Calculated properties

Task: estimate the r²SCAN on r²SCAN+rVV10 geometries result for a C atom (bonded to H, O and C) of intact adsorbed butanal on SiO2 (amorphous, dried, strained and exposed Si, free OH: 1.4/nm²) (areal coverage of 0.69 per square nanometer) (remark: one small patch, and a learned potential made the glass; the surface is metastable, as it has a lower form; at best metastable, as a reacted form is lower).
Answer: Bader effective charge of carbon in the ground state 0.82 e